With ωB97M-V//PBE0-D3(BJ), we obtain for the gas-phase reaction GaMe2(OtBu) → GaMe(OtBu) + Me (remark: not checked against measurements) a bond dissociation enthalpy at 298 K of 311.7 kJ/mol, a Gibbs energy of reaction at 298 K and 1 bar of 263 kJ/mol, a Gibbs energy of reaction at 500 K and 1 bar of 230 kJ/mol and a Gibbs energy of reaction at 700 K and 1 bar of 197 kJ/mol.
Calculations on the gas-phase reaction Cu(iPr-fmd) → Cu + iPr-fmd (iPr-fmd: N,N'-diisopropylformamidinato) with r²SCAN-D4//PBE0-D3(BJ) (remark: not checked against measurements) yield a bond dissociation enthalpy at 298 K of 257.9 kJ/mol.